Simulation summary

amorphous oxide with a metal composition of In:Ga:Zn = 1:4:1, O atom (of a hydroxyl; neighbours Ga at 1.94 Å (which has 5 O), Ga at 1.95 Å (5 O); H at 0.969 Å; 0.97 Å from the defect) at interstitial H (charge +1; as a hydroxyl; nearest metals Ga at 2.5 Å, Ga at 2.6 Å, Ga at 2.6 Å, Ga at 3.1 Å and Ga at 3.2 Å)
functional: LAK on r2SCAN geometries
remark: such values missed their lab check; a learned potential made the glass
NQCC C_Q for ¹⁷O: -6.42 MHz
η$_Q$: 0.61

amorphous oxide with a metal composition of In:Ga:Zn = 1:3:2, O atom (bonded to 2 Ga and 1 Zn; 3.60 Å from the defect) at an O vacancy (charge +2; the missing O was bonded to 2 Ga; nearest metals Ga at 1.6 Å, Ga at 2.7 Å, Zn at 2.8 Å, Ga at 3.1 Å and In at 3.5 Å)
functional: DFT (r2SCAN)
remark: such values missed their lab check; a learned potential made the glass; includes a lasting rearrangement of the glass
NQCC C_Q for ¹⁷O: 4.52 MHz
η$_Q$: 0.50

amorphous In-Zn-O with In:Zn = 1:2, O atom (bonded to 4 Zn; 3.32 Å from the defect) at an O vacancy holding one H (charge -1; as H on metal; the missing O was bonded to 3 Zn; nearest metals Zn at 1.7 Å, Zn at 1.7 Å, Zn at 2.8 Å, Zn at 3.1 Å and In at 3.1 Å)
functional: DFT (r2SCAN)
remark: such values missed their lab check; a learned potential made the glass; it may ionize in a larger cell; metals trap two of the electrons, and in HSE06 such forms are almost never as stable as charge +1; includes a lasting rearrangement of the glass
NQCC C_Q for ¹⁷O: 2.13 MHz
η$_Q$: 0.75

amorphous oxide with a metal composition of In:Ga:Zn = 3:1:1, O atom (bonded to 4 In at 2.09 to 2.29 Å), melt-quench model no. 8, without defects
functional: LAK on r2SCAN geometries
remark: such values missed their lab check; a learned potential made the glass
NQCC C_Q for ¹⁷O: 2.88 MHz

amorphous In-Ga-O with In:Ga = 1:5, O atom (bonded to 1 In and 2 Ga; to 1 In and 3 Ga without the defect; 3.13 Å from the defect) at an O vacancy (charge 0; the missing O was bonded to 3 Ga; nearest metals Ga at 1.5 Å, Ga at 2.0 Å, Ga at 2.1 Å, In at 3.5 Å and Ga at 3.7 Å)
functional: HSE06 on r2SCAN geometries
remark: such values missed their lab check; a learned potential made the glass
NQCC C_Q for ¹⁷O: 3.58 MHz

amorphous oxide with a metal composition of In:Ga:Zn = 1:2:1, O atom (bonded to 1 In and 2 Ga; 2.31 Å from the defect) at an O vacancy holding one H (charge -1; as H on metal; the missing O was bonded to 1 In and 2 Ga; nearest metals Ga at 1.9 Å, In at 2.0 Å, Ga at 2.5 Å, Zn at 2.7 Å and In at 3.1 Å)
functional: HSE06 on r2SCAN geometries
remark: such values missed their lab check; a learned potential made the glass; metals trap two of the electrons, and in HSE06 such forms are almost never as stable as charge +1; includes a lasting rearrangement of the glass
NQCC C_Q for ¹⁷O: 6.49 MHz

amorphous oxide with a metal composition of In:Ga:Zn = 1:3:6, O atom (bonded to 1 Ga and 3 Zn; 2.96 Å from the defect) at interstitial H (charge -1; as H on metal; nearest metals Zn at 1.6 Å, Zn at 1.7 Å, Zn at 2.8 Å, Zn at 2.8 Å and Ga at 2.9 Å)
functional: DFT (r2SCAN)
remark: such values missed their lab check; a learned potential made the glass; usually not the lowest form at this charge; includes a lasting rearrangement of the glass
NQCC C_Q for ¹⁷O: -1.77 MHz
η$_Q$: 0.66

amorphous In-Ga-O with In:Ga = 1:1, O atom (bonded to 1 In and 2 Ga; to 1 In and 3 Ga without the defect; 1.57 Å from the defect) at an O vacancy (charge +2; the missing O was bonded to 3 Ga; nearest metals Ga at 2.2 Å, Ga at 2.2 Å, Ga at 2.8 Å, Ga at 2.9 Å and Ga at 3.5 Å)
functional: HSE06 on r2SCAN geometries
remark: such values missed their lab check; a learned potential made the glass
NQCC C_Q for ¹⁷O: 5.78 MHz

amorphous oxide with a metal composition of In:Ga:Zn = 5:1:3, O atom (bonded to 2 In and 2 Zn; 3.77 Å from the defect) at an O vacancy (charge +2; the missing O was bonded to 1 In and 3 Zn; nearest metals Zn at 2.2 Å, In at 2.2 Å, Zn at 2.3 Å, Zn at 2.3 Å and In at 2.8 Å)
functional: HSE06 on r2SCAN geometries
remark: such values missed their lab check; a learned potential made the glass; the sign means little, as η is near 1
NQCC C_Q for ¹⁷O: 1.80 MHz

amorphous In-Ga-Zn oxide (In:Ga:Zn = 3:2:1), O atom (bonded to 1 In, 1 Ga and 1 Zn; 2.92 Å from the defect) at interstitial H (charge +1; as a hydroxyl; nearest metals In at 2.6 Å, In at 2.7 Å, In at 2.7 Å, Ga at 2.8 Å and In at 3.0 Å)
functional: HSE06 on r2SCAN geometries
remark: such values missed their lab check; a learned potential made the glass
NQCC C_Q for ¹⁷O: -3.55 MHz

amorphous In-Ga-Zn oxide (In:Ga:Zn = 2:1:3), O atom (bonded to 1 Ga and 3 Zn; 3.50 Å from the defect) at interstitial H (charge -1; as H on metal; nearest metals Zn at 1.6 Å, In at 1.9 Å, Zn at 2.4 Å, Zn at 2.5 Å and Ga at 2.9 Å)
functional: LAK on r2SCAN geometries
remark: such values missed their lab check; a learned potential made the glass; usually not the lowest form at this charge
NQCC C_Q for ¹⁷O: 2.36 MHz

amorphous oxide with a metal composition of In:Ga:Zn = 1:1:2, O atom (bonded to 1 In and 2 Zn; 1.67 Å from the defect) at interstitial H (charge -1; as a hydroxyl; nearest metals Zn at 2.4 Å, Zn at 2.5 Å, Zn at 2.6 Å, Zn at 2.7 Å and In at 2.8 Å)
functional: LAK on r2SCAN geometries
remark: such values missed their lab check; a learned potential made the glass; it may ionize in a larger cell; metals trap two of the electrons, and in HSE06 such forms are almost never as stable as charge +1
NQCC C_Q for ¹⁷O: 2.98 MHz

amorphous oxide with a metal composition of In:Ga:Zn = 5:1:6, O atom (bonded to 1 In and 2 Zn; 2.44 Å from the defect) at interstitial H (charge +1; as a hydroxyl; nearest metals In at 2.6 Å, In at 2.6 Å, Zn at 2.7 Å, Zn at 2.7 Å and In at 3.0 Å)
functional: LAK on r2SCAN geometries
remark: such values missed their lab check; a learned potential made the glass
NQCC C_Q for ¹⁷O: -2.29 MHz

amorphous In-Ga-Zn oxide (In:Ga:Zn = 3:1:2), O atom (bonded to 1 In, 1 Ga and 1 Zn; 2.86 Å from the defect) at an O vacancy holding one H (charge -1; as H on metal; the missing O was bonded to 1 In and 3 Zn; nearest metals Zn at 1.7 Å, Zn at 1.9 Å, In at 2.0 Å, Zn at 2.1 Å and Zn at 3.3 Å)
functional: DFT (r2SCAN)
remark: such values missed their lab check; a learned potential made the glass; it may ionize in a larger cell; metals trap two of the electrons, and in HSE06 such forms are almost never as stable as charge +1
NQCC C_Q for ¹⁷O: 5.55 MHz
η$_Q$: 0.48

amorphous Ga-Zn oxide (Ga:Zn = 1:5), O atom (bonded to 1 Ga and 3 Zn; 3.37 Å from the defect) at interstitial H (charge +1; as a hydroxyl; nearest metals Zn at 2.5 Å, Zn at 2.5 Å, Zn at 2.6 Å, Zn at 2.8 Å and Zn at 2.9 Å)
functional: DFT (r2SCAN)
remark: such values missed their lab check; a learned potential made the glass; includes a lasting rearrangement of the glass
NQCC C_Q for ¹⁷O: -3.30 MHz
η$_Q$: 0.23

amorphous In-Ga-O with In:Ga = 1:2, O atom (bonded to 2 In and 2 Ga; to 1 In and 2 Ga without the defect; 3.64 Å from the defect) at an O vacancy holding one H (charge -1; as H on metal; the missing O was bonded to 2 In and 1 Ga; nearest metals In at 1.6 Å, Ga at 1.8 Å, In at 2.5 Å, Ga at 3.1 Å and Ga at 3.3 Å)
functional: HSE06 on r2SCAN geometries
remark: such values missed their lab check; a learned potential made the glass; metals trap two of the electrons, and in HSE06 such forms are almost never as stable as charge +1
NQCC C_Q for ¹⁷O: -3.46 MHz

amorphous In-Zn-O with In:Zn = 1:3, O atom (bonded to 1 In and 3 Zn; 3.50 Å from the defect) at interstitial H (charge +1; as a hydroxyl; nearest metals Zn at 2.4 Å, Zn at 2.5 Å, Zn at 2.7 Å, In at 2.8 Å and Zn at 3.0 Å)
functional: HSE06 on r2SCAN geometries
remark: such values missed their lab check; a learned potential made the glass
NQCC C_Q for ¹⁷O: -1.67 MHz

amorphous In-Ga-Zn oxide (In:Ga:Zn = 2:3:1), O atom (bonded to 2 In and 1 Ga; 2.69 Å from the defect) at an O vacancy holding one H (charge +1; as H on metal; the missing O was bonded to 2 In and 2 Ga; nearest metals Ga at 1.9 Å, Ga at 2.4 Å, In at 2.4 Å, In at 2.8 Å and In at 3.4 Å)
functional: DFT (r2SCAN)
remark: such values missed their lab check; a learned potential made the glass
NQCC C_Q for ¹⁷O: 5.71 MHz
η$_Q$: 0.27

amorphous Ga-Zn oxide (Ga:Zn = 2:1), O atom (bonded to 3 Ga at 1.82 to 1.96 Å), defect-free, quenched sample 3
functional: r2SCAN with semicore states
remark: such values missed their lab check; a learned potential made the glass
NQCC C_Q for ¹⁷O: 3.58 MHz

amorphous Ga-Zn-O with Ga:Zn = 5:1, O atom (bonded to 2 Ga and 1 Zn; 3.91 Å from the defect) at an O vacancy holding two H (charge 0; as two H on metals; the missing O was bonded to 3 Ga; nearest metals Ga at 1.7 Å, Ga at 1.9 Å, Ga at 2.3 Å, Ga at 3.3 Å and Ga at 3.4 Å)
functional: DFT (r2SCAN)
remark: such values missed their lab check; a learned potential made the glass
NQCC C_Q for ¹⁷O: 6.21 MHz
η$_Q$: 0.08

amorphous In-Ga-O with In:Ga = 3:1, O atom (bonded to 4 In at 2.12 to 2.25 Å), melt-quench model no. 8, without defects
functional: r2SCAN with semicore states
remark: such values missed their lab check; a learned potential made the glass
NQCC C_Q for ¹⁷O: 3.06 MHz

amorphous Ga-Zn oxide (Ga:Zn = 1:1), O atom (bonded to 2 Ga and 1 Zn; 3.41 Å from the defect) at an O vacancy (charge +2; the missing O was bonded to 4 Zn; nearest metals Zn at 1.8 Å, Zn at 2.1 Å, Zn at 2.4 Å, Zn at 2.5 Å and Ga at 3.0 Å)
functional: LAK on r2SCAN geometries
remark: such values missed their lab check; a learned potential made the glass
NQCC C_Q for ¹⁷O: 4.83 MHz

amorphous In-Ga-O with In:Ga = 2:1, O atom (bonded to 2 In and 1 Ga; 3.13 Å from the defect) at an O vacancy (charge +2; the missing O was bonded to 2 In and 2 Ga; nearest metals In at 2.1 Å, Ga at 2.2 Å, In at 2.2 Å, Ga at 2.5 Å and Ga at 3.7 Å)
functional: DFT (r2SCAN)
remark: such values missed their lab check; a learned potential made the glass
NQCC C_Q for ¹⁷O: 5.65 MHz
η$_Q$: 0.72

amorphous-phase In$_2$O$_3$, O atom (bonded to 4 In; 3.58 Å from the defect) at interstitial H (charge +1; as a hydroxyl; nearest metals In at 2.6 Å, In at 2.7 Å, In at 2.7 Å, In at 2.9 Å and In at 2.9 Å)
functional: HSE06 on r2SCAN geometries
remark: such values missed their lab check; a learned potential made the glass
NQCC C_Q for ¹⁷O: 1.35 MHz